amorphous In-Ga oxide (In:Ga = 1:5), O atom (bonded to 1 In and 2 Ga at 1.82 to 2.13 Å) (the 3rd highest in coupling of 3 such), defect-free, quenched sample 8 by r2SCAN with semicore states (remark: such values missed their lab check; a learned potential made the glass) -> quadrupole coupling C_Q of ¹⁷O -5.13 MHz
amorphous ternary oxide containing indium and gallium in a mole ratio of 1 to 2, O atom (bonded to 2 In and 1 Ga at 1.81 to 2.15 Å), non-defective cell, melt-quench realization 6 by r2SCAN with semicore states (remark: such values missed their lab check; a learned potential made the glass) -> quadrupole coupling C_Q of ¹⁷O -4.06 MHz
amorphous ternary oxide containing indium and gallium in a mole ratio of 2 to 1, O atom (bonded to 1 In and 2 Ga; 2.59 Å from the defect) at interstitial H (charge -1; as H on metal; nearest metals In at 1.8 Å, In at 2.3 Å, Ga at 2.5 Å, In at 3.2 Å and Ga at 3.5 Å) by HSE06 on r2SCAN geometries (remark: such values missed their lab check; a learned potential made the glass; usually not the lowest form at this charge) -> quadrupole coupling C_Q of ¹⁷O 5.61 MHz
amorphous indium gallium zinc oxide with an atomic ratio of In:Ga:Zn = 3:2:1, O atom (bonded to 2 In and 1 Ga; 2.78 Å from the defect) at an O vacancy holding one H (charge +1; as H on metal; the missing O was bonded to 1 In and 2 Ga; nearest metals Ga at 1.7 Å, Ga at 2.1 Å, In at 2.5 Å, Ga at 3.0 Å and Zn at 3.6 Å) by r2SCAN (remark: such values missed their lab check; a learned potential made the glass) -> quadrupole coupling C_Q of ¹⁷O 5.55 MHz, field-gradient asymmetry η 0.44